First-principles data

compound & system & method & remark & result \\
\hline
clean TiN(100) & reaction MoCl5 → MoCl4* + Cl* at a full inhibitor layer of diethyl disulfide (bound by Et2S2 → 2 C2H5S*; 2.8 per nm²), supercell area of 1.78 nm² & rev-vdW-DF2//r2SCAN+rVV10 & not checked against measurements; other bonds change too & E(adsorbed products) − E(separated reactants) -1.37 eV \\
pristine W(110) & reaction [C4H10O3Si]H* + Hf(NMe2)4 → [C4H10O3Si]Hf(NMe2)3* + HNMe2 (Hf(NMe2)4 = tetrakis(dimethylamido)hafnium) at a full inhibitor layer of butyltrihydroxysilane (bound by Si(nBu)(OH)3 → SiC4H11O3* + ½ H2; 5.4 per nm²), less one molecule per cell,, 1.48 nm² surface unit cell, gas-phase pressure of 10 Pa & transition-state theory on r2SCAN+rVV10 & not checked against measurements; the reference layer relaxed to a lower form; with estimated vibrations & Arrhenius parameter E_a for the rate constant from the adsorbed state at 250 °C 1.07 eV; base-10 logarithm of the Arrhenius A factor for reaction from the adsorbed precursor state in s⁻¹ at 250 °C 8.5; log10[k(250 °C)/s⁻¹] for the adsorbed precursor state reacting -1.8; log k_b (base 10, backward reaction, s⁻¹) at 250 °C 6.5; log10 of the probability of reaction per gas-surface collision at 250 °C -16.0 \\
a-HfO2 with a surface OH coverage of 6.7 per nm² & ZrCl4 adsorbed on a full inhibitor layer of aniline (bound by aniline + OH* → C6H6N* + H2O; 4.2 per nm²), less one molecule per cell,, supercell area of 1.19 nm² & transition-state theory on HSE06-D3(BJ)//r2SCAN+rVV10 & not checked against measurements; one patch of a glass that a learned potential made; with estimated vibrations & k_B T² d ln k_des/dT for molecular desorption at 250 °C 1.93 eV; decadic logarithm of the molecular desorption rate constant in s⁻¹ at 150 °C -4.8; decadic logarithm of the molecular desorption rate constant in s⁻¹ at 250 °C -0.4; decadic logarithm of the molecular desorption rate constant in s⁻¹ at 350 °C 2.5 \\
α-cristobalite SiO2(101) surface with 4.9 OCH3 groups per nm² & reaction Ru(tmm)(CO)3 → Ru(tmm)(CO)2* + CO (Ru(tmm)(CO)3 = tricarbonyl(trimethylenemethane)ruthenium), supercell area of 1.63 nm² & optB88-vdW//r2SCAN+rVV10 & not checked against measurements & E(adsorbed products) − E(separated reactants) 0.80 eV; ΔE, separated reactants → separated products 1.00 eV; desorption energy of the gaseous by-product 0.20 eV \\